DFT results

Ca$_3$Sc$_2$HfO$_9$ (P-3m1, trigonal)
functional: rMS-RPBEl
density of states within about 0.4 eV of the Fermi level: 0.705 states/eV per atom

Rh$_2$Ni$_4$In$_7$Sn (Pm, monoclinic), with the lattice vectors of Rh$_2$Pt$_4$In$_7$Sn
functional: r²SCAN
density of states within about 0.4 eV of the Fermi level: 0.625 states/eV per atom

VO$_2$ (Fm-3m, cubic), with the lattice vectors of WO$_2$
functional: vdW-DF2
elastic Debye temperature: 530.9 K
measured: unstrained VO2 (semiconducting (low-temperature), P21/c): Debye temperature 750 K (150 to 300 K, calorimetric, heat capacity)

YScTl$_2$Se$_4$ (P2/m, monoclinic)
functional: vdW-DF-cx
volume: 27 Å³/atom